First-principles data

O migration along the Si⁴⁺–O–Si⁴⁺ bridge in a-SiO2 (model C, across 14, Si–O–Si bond angle 127°)
functional: r2SCAN (VASP, relaxed, arrangements: 3, test path: True)
activation barrier Ea for the diffusion jump: 1.11 eV

Si-site Al at the junction of amorphous Ti0.50(Si,Ge)0.50 with Si0.5Ge0.5 (sample no. 3, layer 3, site no. 1, local environment: 2 Ge, 2 Si)
functional: r2SCAN (our DFT code, on VASP's structure, k points: 4)
E_seg relative to the bulk: -0.47 eV
ΦBn shift: 0.255 eV

O-decorated (20-21) grain boundary of Ru (interstitial site no. 1)
functional: r2SCAN (our DFT code, on a learned potential's structure)
area-specific resistance: 0.787 fΩ m²

a Σ19(116) grain boundary in Mo, second form, with S in hole 3
functional: DFT-r2SCAN
ΔE_seg per defect: -2.69 eV
GB energy: 0.81 J/m²
grain boundary expansion: 0.558 Å
area-specific resistance: 1.113 fΩ m²

boron dopant replacing silicon at film site 1, next to 1 Ni and 3 Si atoms, in sample 3 of an amorphous Ni0.50Si0.50 contact to silicon
functional: HSE06+SOC
E_seg relative to the bulk: -0.38 eV
ΦBn shift: 0.045 eV

Σ = 9 (114) grain boundary in W with solute Cl in interstitial void 2
functional: r2SCAN (CP2K, on a learned potential's structure, mesh ang: 28, transmission mesh ang: 130)
area-specific resistance: 1.719 fΩ m²

sample 1 of the contact of amorphous Pt0.50Si0.50 on silicon with Si replaced by Sn at plane 1, site 1 (4 Si neighbours)
functional: DFT-r2SCAN
dopant-induced volume change: 7.31 Å^3
post-dopant-removal residual energy: 0.0010 eV
magnitude of the irreversible volume change left after dopant removal: 0.049 Å^3

a Σ13(134) grain boundary in Mo
functional: LDA (VASP, on a learned potential's structure, mesh ang: 45)
GB energy: 1.949 J/m²

Σ13(510) Cu GB (variant 2) with C_Cu at the tight site
functional: PET-MAD (a learned potential)
ΔE_seg per defect: -0.78 eV
GB energy: 0.66 J/m²
grain boundary expansion: 0.372 Å

a (10-13) grain boundary in Ru with C in hole 1 and C in hole 3
functional: r2SCAN (CP2K, on a learned potential's structure, f shell: True, mesh ang: 28, transmission mesh ang: 130)
area-specific resistance: 0.622 fΩ m²

Se for Si in plane 4 (site 2, with 2 Ge and 2 Si as neighbours) at a contact of amorphous Ti0.50(Si,Ge)0.50 on Si0.5Ge0.5, sample 13
functional: r2SCAN (VASP, unrelaxed, k points: 4)
E_seg relative to the bulk: -1.03 eV
ΦBn shift: -0.630 eV

oxygen on V(110), after 200 L of O2 at 400 K
functional: the mean of r2SCAN and BEEF-vdW
remark: a bulk oxide is more stable
differential O adsorption energy at the final coverage: -2.47 eV
average E_ads of O: -4.30 eV

substitutional Ga at the Ge site with 4 Ti and 2 Si neighbours (site 3) in the amorphous layer of the a-Ti0.33(Si,Ge)0.67/Si0.5Ge0.5 contact (sample 3)
functional: DFT-r2SCAN
dopant-induced volume change: 0.450 Å^3
post-dopant-removal residual energy: 0.00088 eV
magnitude of the irreversible volume change left after dopant removal: 0.052 Å^3

insertion of SiCl2 into the H3Si–SnH3 bond
functional: CCSD(T) at the basis limit
insertion barrier height: 59.07 kJ/mol
energy of reaction: -141.69 kJ/mol
ΔEST of the inserting species: 229.32 kJ/mol

Si migration along the Si¹⁺–O–Si⁴⁺ path at the Si(110)/SiO2 interface under +1.7% strain (model A, across 28, ∠Si–O–Si = 150°)
functional: HSE06 (VASP, on a learned potential's structure)
energy difference for the hop (final minus initial): 1.13 eV

insertion of AlH into the H3Si–OCH3 bond
functional: MP2 (PySCF, basis: jun-cc-pV(Q+d)Z)
dissociation energy of the complex back to reactants: 57.63 kJ/mol

Na hopping along Si²⁺-O-Si⁴⁺ at a Si(001)/SiO2 interface, model A (across 15: Si-O-Si 142°) with charge +1
functional: r2SCAN (CP2K, on a learned potential's structure)
energy difference for the hop (final minus initial): 1.01 eV

P hopping along Ge(for Si¹⁺)-O-Si⁴⁺ at a Si(111)/SiO2 interface, model A (across 35: Si-O-Si 151°)
functional: HSE06 (VASP, on a learned potential's structure, spin orbit: False)
formation energy referenced to the atom in crystalline Si: 1.68 eV

B diffusion (q = +1) via O-Si⁴⁺-O around site 34 in thick, rough SiO2/Si(001) interface model C (Si-O-Si bond angles of 150° and 149°)
functional: HSE06 (CP2K, on relaxed structures, arrangements: 3, auxiliary basis: admm-tz2p)
energy difference for the hop (final minus initial): -1.59 eV

Σ5(310) GB of Ir with the loose-site Ir atom replaced by S
functional: r2SCAN (VASP, on a learned potential's structure, mesh ang: 24)
ΔE_seg per defect: -2.19 eV

a Σ5 twist (100) grain boundary in Cu with O in hole 2 and S for its tight atom
functional: DFT-r2SCAN
ΔE_seg per defect: -0.24 eV
GB energy: 0.59 J/m²
grain boundary expansion: 1.03 Å
area-specific resistance: 1.060 fΩ m²

a Σ7(123) grain boundary in W with N in hole 1
functional: r2SCAN (CP2K, on a learned potential's structure, mesh ang: 48, transmission mesh ang: 220)
area-specific resistance: 1.285 fΩ m²

As for Ge in plane 1 (site 2, with 2 Ge and 2 Si as neighbours) at a contact of amorphous Ti0.50(Si,Ge)0.50 on Si0.5Ge0.5, sample 7
functional: HSE06+SOC
E_seg relative to the bulk: -0.7 eV
ΦBn shift: -0.486 eV

O2 on the oxygen-precovered (111) surface of platinum (3/4 monolayer, +3% strain)
functional: r2SCAN (VASP, free layers: 2, k points: 12, layers: 4)
O2 dissociation barrier height: 1.48 eV
O2 adsorption energy (dissociative): 0.61 eV
surface work function (WF) before interaction with the incident O2: 6.37 eV

a Σ9(114) grain boundary in Cu
functional: LDA (CP2K, on a learned potential's structure, mesh ang: 28, transmission mesh ang: 130)
area-specific resistance: 0.115 fΩ m²

Mo Σ11(332) GB + S_Mo (loose site) + C_Mo (tight site)
functional: r2SCAN (CP2K, on a learned potential's structure, mesh ang: 28, transmission mesh ang: 130)
area-specific resistance: 1.255 fΩ m²

sample 26 of the contact of amorphous Ti0.50Si0.50 on silicon with Si replaced by As at plane 4, site 4 (4 Si neighbours)
functional: r2SCAN (our DFT code, unrelaxed, k points: 2)
E_seg relative to the bulk: -0.1 eV
ΦBn shift: -0.351 eV

Si-site P at the junction of amorphous Ti0.50(Si,Ge)0.50 with Si0.5Ge0.5 (sample no. 12, layer 3, site no. 2, local environment: 2 Ge, 2 Si)
functional: a tunnelling model on HSE06+SOC
common logarithm of the specific contact resistance ρc in Ω·cm²: -9.35

oxygen on the (111) face of silver subjected to +3% strain
functional: the mean of r2SCAN and BEEF-vdW
O adsorption energy at 1/4 ML coverage: -0.50 eV
O adsorption energy (θ = 1/4 → 1/2 ML): 0.46 eV
differential Ead of O (θ from 1/2 to 1 ML): 1.46 eV
Φ(1/4 ML) − Φ(clean): 1.15 eV
ν⊥(O) at 1/4 ML: 327 cm⁻¹
energy of surface–subsurface layer interchange in the presence of chemisorbed O: 0.00 eV atom⁻¹

chemisorbed O on 1 ML Pd/Ru(0001) after dosing 3 L of O2 at 350 K
functional: BEEF-vdW (VASP)
differential O adsorption energy at the final coverage: -0.62 eV
average E_ads of O: -0.61 eV

Si-site S at the junction of amorphous Ti0.50(Si,Ge)0.50 with Si0.5Ge0.5 (wide sample no. 3, plane 5, site no. 3, local environment: 1 Ge, 3 Si)
functional: DFT-r2SCAN
dopant-induced volume change: 5.82 Å^3
post-dopant-removal residual energy: 9e-05 eV
magnitude of the irreversible volume change left after dopant removal: 0.13 Å^3

gallium diffusion via Si³⁺ → O → Si⁴⁺ in amorphous SiO2 in the presence of an oxygen vacancy (crossing 1, Si–O–Si bond angle of 115°)
functional: HSE06 (CP2K, on relaxed structures, arrangements: 3, mesh: 1, spin orbit: False)
energy difference for the hop (final minus initial): 0.140 eV